Simulation summary

amorphous SiO2 (1.4 free OH per nm²), ligand transfer O* + PCl3 → O-PCl2* + Cl*, which hands Cl to a top Si atom (originally bonded to 4 O), A = 1.45 nm² per surface cell by ωB97M-V//r²SCAN+rVV10 with a CCSD(T) cluster correction (remark: not checked against measurements; one patch of a glass that a learned potential made; the site is in a strained three-membered ring; the surface is metastable, as it has a lower form) → adsorption energy before reaction (negative if bound) -0.52 eV, reaction energy with the separated reactants as the zero of energy -1.60 eV
Cl-saturated Si(001)-(2×1) surface, reaction AsH3(g) + Cl* → AsH2* + HCl(g) (exchange with a surface group; the two bonds swap partners) at a surface Ge atom next to Si, lateral cell size 2.36 nm² by HSE06-D3(BJ)//r²SCAN+rVV10 with a CCSD(T) cluster correction (remark: not checked against measurements) → reactant adsorption energy (negative if bound) -0.18 eV, ΔE_rxn (separated reactants → separated products) -0.12 eV, energy of reaction with all products still adsorbed, relative to the isolated reactants 0.07 eV
amorphous Si3N4 with NH2 and NH surface densities of 4.3 and 4.3 nm⁻², etch step (*N)3Si(NH2) + HF(g) → (*N)2SiF(NH2) + *NH (HF breaking the Si-N back bond), initial d(Si-N) = 1.72, 1.75, 1.77, 1.77 Å at the reacting Si, 1.77 Å bond broken, cell area 1.16 nm² by HSE06-D3(BJ)//r²SCAN+rVV10 with a CCSD(T) cluster correction (remark: not checked against measurements; one patch of a glass that a learned potential made; one site of one small amorphous model; the surface is metastable, as it has a lower form) → reactant adsorption energy (negative if bound) -0.83 eV
otherwise Cl-passivated Si(001)-(2 × 1) surface, reaction Si(SiH3)4(g) → Si(SiH3)3* + SiH3* (dissociative adsorption) at the two atoms of one dimer (bare Si and bare Si), lateral cell size 2.36 nm² by rev-vdW-DF2//r²SCAN+rVV10 (remark: not checked against measurements) → reactant adsorption energy (negative if bound) -1.20 eV, E_rxn of the product vs. separated reactants -1.90 eV
2×1-reconstructed clean Ge(001) surface at +1.5% biaxial in-plane strain, reaction SiH4(g) → SiH3* + H* (dissociative adsorption) at the two atoms of one dimer (bare Ge and bare Ge), lateral cell area of 2.64 nm² by RPBE//r²SCAN+rVV10 (remark: not checked against measurements) → adsorption energy before reaction (negative if bound) 0.19 eV, reaction energy with the separated reactants as the zero of energy, to the product -0.85 eV